Computed values

[r2SCAN meta-GGA] Bi1 Hf1 Pd2 (P4/mmm, tetragonal): interband part of Im ε(ω) at a photon energy of 0.5 eV = 23, interband part of Im ε(ω) at a photon energy of 0.75 eV = 28, interband part of Im ε(ω) at a photon energy of 1 eV = 18, interband part of Im ε(ω) at a photon energy of 1.25 eV = 18, interband part of Im ε(ω) at a photon energy of 1.5 eV = 24, interband part of Im ε(ω) at a photon energy of 2 eV = 21
[r2SCAN meta-GGA] N14 O2 Pa9 (P-3, trigonal): real relative permittivity (n² − k²) at 633 nm = 11, absorptive part ε2 of the complex permittivity for 633 nm light = 0.32
[r2SCAN meta-GGA] Au1 Ba4 Pt2 (I-42d, tetragonal): reflectance at 450 nm = 24 %, reflectance at 550 nm = 28 %, reflectance at 633 nm = 58 %, reflectance at 650 nm = 61 %
[r2SCAN meta-GGA] Li1 Lu2 O6 Os1 (P21/c, monoclinic): absolute value of the spin moment μS at the Os site (SOC included) = 1.30 μ_B
[r2SCAN meta-GGA] Hf2 Mo1 Zn1 (P4/mmm, tetragonal): mean net atomic charge of Hf from Bader analysis = 1.12 e, mean net atomic charge of Mo from Bader analysis = -1.23 e, mean net atomic charge of Zn from Bader analysis = -1.01 e
[r2SCAN+U] Ga2 Mn1 O4 (C2/m, monoclinic): E_form = -2.07 eV atom⁻¹
[r2SCAN+rVV10] C8H16O6S4Sn (C2/c, monoclinic): H–C nearest-neighbor distance = 1.09 Å, C–O nearest-neighbor distance = 1.23 Å, O–S nearest-neighbor distance = 1.56 Å, C–S nearest-neighbor distance = 1.78 Å, Sn–O nearest-neighbor distance = 2.08 Å
[r2SCAN with spin–orbit coupling] F5 Li1 Se1 (Cc, monoclinic): hole-band spin splitting = 0.00 meV, spin-splitting energy ΔE (CB) = 6 meV, k-linear conduction-band spin-splitting coefficient = 0.09 eV Å